Within PBEsol on rescaled r2SCAN geometries, an isolated 4.1 nm thick (001) slab of tantalum arsenide (TaAs) [I4_1md] (28 atomic planes, top and bottom surfaces differ, upper one terminated by Ta) (remark: the relaxation wasn't fully converged) is found to have a density of states at the Fermi level of 0.210 states/(eV atom). Random substitution of rhodium by iodine in Rh [Fm-3m] (5.8 for every 100 atomic sites of the perfect crystal) was studied in DFT (PBEsol), where its density of states at the Fermi level equals 1.3 states/(eV atom). Random substitution of aluminum by germanium in Al [Fm-3m] (25.0 for every 100 atomic sites of the perfect crystal) was studied in LDA on PBEsol geometries, where its density of states at the Fermi level equals 0.41 states/(eV atom). Within r2SCAN on PBEsol geometries, randomly placed Zr atoms on Al sites in RuAl [Pm-3m] (6.1 per 100 lattice sites, or 12% of the Al sites) is found to have a density of states at the Fermi level of 0.78 states/(eV atom). A free-standing wire, 1.6 nm across and running along [100], of titanium nitride (TiN) [Fm-3m] (Ti45N45 per period, 90 atoms in total) was studied in DFT (r2SCAN), where its density of states at the Fermi level equals 0.479 states/(eV atom). Within RPBE on rescaled r2SCAN geometries, a free-standing wire, 1.02 nm across and running along [100], of titanium silicide (TiSi) [Pnma] (Ti18Si18 per period, 36 atoms in total) (remark: functionals differ widely on its moments) is found to have a density of states at the Fermi level of 0.584 states/(eV atom). Within RPBE on rescaled r2SCAN geometries, an isolated 1.07 nm thick (001) slab of titanium silicide (TiSi2) [Fddd] (a < b < c, 5 atomic layers thick, ordered Cl adlayer on the top surface at 5.1 atoms/nm²) is found to have a N(EF) per atom of the conductor of 0.351 states/(eV atom). Within DFT (PBEsol), vacancies created by randomly removing Y atoms in YAl intermetallic [Cmcm] (6.2 defects per 100 lattice sites, i.e. 12% of the Y sublattice) (remark: even the perfect host changes shape in PBEsol, so it may not keep this structure; the lattice partly rebuilt itself on relaxing; a cell changed shape, which a film might not allow) is found to have a density of states at the Fermi level of 0.89 states/(eV atom). Within DFT (r2SCAN), an isolated 0.43 nm thick (10-11) slab of niobium silicide (NbSi2) [P6_222] (11-layer slab, Si-terminated on both sides, outermost Si–Si interlayer spacing 0.67 Å before relaxation) (remark: the relaxation wasn't fully converged; magnetic here, unlike the bulk, perhaps spuriously; functionals differ widely on its moments) is found to have a density of states at the Fermi level of 0.307 states/(eV atom). Within PBEsol + non-self-consistent spin-orbit coupling on rescaled r2SCAN geometries, a free-standing 0.94 nm diameter [100] nanowire of PtAl2 [Fm-3m] (24 atoms per repeat, as Al16Pt8) is found to have a density of states at the Fermi level of 0.434 states/(eV atom). Random substitution of zirconium by aluminum in Zr3Al intermetallic [Pm-3m] (5.8 defects per 100 lattice sites, i.e. 8% of the Zr sublattice) was studied in DFT (PBEsol), where its density of states at the Fermi level equals 0.75 states/(eV atom). Within PBEsol on rescaled r2SCAN geometries, an isolated 3.11 nm thick (110) slab of CuAl2 intermetallic [I4/mcm] (29 atomic layers, Al termination on both faces, as-cut d12 = 1.35 Å to the subsurface Al layer, ordered N overlayer on the top face, coverage 4.9 atoms nm⁻²) is found to have a N(EF) per atom of the conductor of 0.371 states/(eV atom). A free-standing wire, 0.93 nm across and running along [100], of tungsten nitride (W2N) [I4_1/amd] (W16N8 per period, 24 atoms in total) was studied in DFT (r2SCAN), where its density of states at the Fermi level equals 0.438 states/(eV atom). A free-standing 0.83 nm thick (110) film of OsSi [Pm-3m] (4 atomic layers) was studied in DFT (r2SCAN), where its density of states at the Fermi level equals 0.391 states/(eV atom). Within r2SCAN on PBEsol geometries, random substitution of ruthenium by manganese in Ru [P6_3/mmc] (concentration of 3.1 per 100 lattice sites, magnetic moments initialized parallel) (remark: this functional tends to overestimate metals' moments) is found to have a density of states at the Fermi level of 0.81 states/(eV atom). A free-standing wire, 0.64 nm across and running along [001], of tantalum silicide (Ta2Si) [I4/mcm] (Ta6Si4 per period, 10 atoms in total) was studied in PBEsol on rescaled r2SCAN geometries (remark: functionals differ widely on its moments), where its broadened density of states at the Fermi level (EF in the band gap) equals 0.189 states/(eV atom). Within r2SCAN on PBEsol geometries, random substitution of tantalum by copper in tantalum carbide (TaC) [Fm-3m] (2.9 defects per 100 lattice sites, i.e. 6% of the Ta sublattice) is found to have a density of states at the Fermi level of 0.27 states/(eV atom). A free-standing 1.19 nm diameter [110] nanowire of Al2Sc [Fd-3m] (33 atoms per repeat, as Al22Sc11) was studied in RPBE on rescaled r2SCAN geometries, where its density of states at the Fermi level equals 0.745 states/(eV atom). Within r2SCAN on PBEsol geometries, random substitution of nickel by titanium in nickel silicide (NiSi) [Pnma] (3.1 defects per 100 lattice sites, i.e. 6% of the Ni sublattice) is found to have a density of states at the Fermi level of 0.32 states/(eV atom). Random substitution of molybdenum by fluorine in Mo [Im-3m] (6.0 for every 100 atomic sites of the perfect crystal) was studied in LDA on PBEsol geometries (remark: many defects may have changed form on relaxing), where its density of states at the Fermi level equals 0.63 states/(eV atom). An isolated 0.61 nm thick (001) slab of palladium silicide (PdSi) [Pnma] (8 atomic layers, Si termination top and bottom, bulk-truncated d12(Si–Pd) = 0.73 Å) was studied in DFT (r2SCAN), where its density of states at the Fermi level equals 0.426 states/(eV atom). Within r2SCAN on PBEsol geometries, randomly placed Ar atoms on Cu sites in Cu [Fm-3m] (2.9 per 100 lattice sites) (remark: the lattice partly rebuilt itself on relaxing; a cell changed shape, which a film might not allow) is found to have a density of states at the Fermi level of 0.28 states/(eV atom). A free-standing wire, 0.77 nm across and running along [001], of Al3Hf intermetallic [I4/mmm] (D0₂₂ structure, 24 atoms per repeat, Al18Hf6) was studied in PBEsol on rescaled r2SCAN geometries (remark: partly reconstructed from the ideal cut; functionals differ widely on its moments; its moments gain little, and may vanish with more k-points), where its density of states at the Fermi level equals 0.874 states/(eV atom). Random substitution of aluminum by magnesium in RhAl intermetallic [Pm-3m] (25.0 defects per 100 lattice sites, i.e. 50% of the Al sublattice) was studied in LDA on PBEsol geometries, where its density of states at the Fermi level equals 0.29 states/(eV atom).